With r²SCAN, we obtain for Y3Te2 (space group No. 62) a transport spin polarization (negative if minority spins dominate) of 0.00 %, a min. plasma freq. over all directions of 1.38 eV, a maximum plasma frequency over all directions of 2.54 eV, a ρ_0λ of 47.3 10⁻¹⁶ Ω m², a best-axis resistivity scaling figure of merit ρ_0 × λ of 26.8 10⁻¹⁶ Ω m² and a resistivity–mean free path product along the least favorable axis of 81.6 10⁻¹⁶ Ω m².
With r²SCAN, Reuss's bound at 300 K, we obtain for CeHf3O8 (space group No. 1) a B_R (300 K, r2SCAN) of 196.5 GPa.